Compound; Space group; Case; Functional; Remark; Result
MnCu4In; F-43m; +3% uniaxial strain along [110]; DFT-HSE06; -; calculated band gap Eg 0.00 eV
ScCdSn; Cmcm; -; vdW-DF-C09; -; average DOS within approximately ±0.4 eV of the Fermi level 0.486 states/eV per atom
Cd2HgSeTe2; C2; -; PBEsol+D3(BJ); -; electron effective mass m* 0.27 m₀
Pb5S2Se3; I4/mmm; -1.5% biaxial strain in the (001) plane; DFT-HSE06; -; calculated band gap Eg 0.65 eV
InAl4Sb4P; Cm; -; DFT-r2SCAN; -; cell volume per atom 28.4 Å^3/atom
CsKAg2O4; C2; -3% biaxial strain in the (001) plane, other dimensions held; WC; -; calculated Eg^dir 1.450 eV
Ge₃Si₆C; Cm; uniaxial strain ε = +1.5% along [001]; MACE-MPA-0 (machine-learned potential); -; "total energy per atom referenced to zero strain 1.851 meV per atom; axial stress under uniaxial loading (tensile positive) 2.070 GPa"
AuCu; Pmmn; -; optB88-vdW; doubtful: it relaxed to a cell whose proportions differ from the given one's by over 8%; "average DOS within approximately ±0.2 eV of the Fermi level 0.277 states/eV per atom; Fermi velocity averaged over the Fermi surface 9.756 10⁵ m/s"
Sn₂InN; R3m; -; DFT-r2SCAN; -; ΔEf 0.33 eV/atom
SO₃ (sulfuric anhydride); P2₁/c; [001], [010] shear strain component = +3%; SevenNet-l3i5+D3(BJ) (machine-learned potential); -; "total energy per atom referenced to zero strain 0.229 meV per atom; shear stress τ 0.181 GPa"
AlBN₂; Pmc2₁; (100)-plane biaxial strain: -3.6%, cell clamped out of plane; HSE06+BSE; -; n_BSE(589 nm) 2.237
Hf₃AlN₂; Immm; -; DFT-r2SCAN; -; softest optical mode frequency at q = 0 (negative if unstable) -88.89 cm^-1
A15 Ta₃Au; Pm-3n; under biaxial strain of -0.5% in the (001) plane; DFT-HSE06; -; "average DOS within approximately ±0.2 eV of the Fermi level 1.093 states/eV per atom; total energy per atom referenced to zero strain 1.305 meV per atom; mean in-plane stress (negative in compression) -2.349 GPa"
TiMnRhSi; F-43m; -; DFT (LDA); -; ΔEf -0.81 eV/atom
VHfCN; P4/nmm; -; DFT-PBEsol; -; "calculated density 10.22 g cm⁻³; average nearest-neighbor distance ⟨dNN⟩ 2.060 Å; a 3.062 Å; lattice constant c 8.853 Å; mean distance between the hafnium site and the 6 closest atoms 2.200 Å"
TiS2; P42/mnm; at 6 GPa; PET-MAD-S 1.6 (machine-learned potential); without LO-TO splitting; highest optical phonon frequency at Γ 438 cm^-1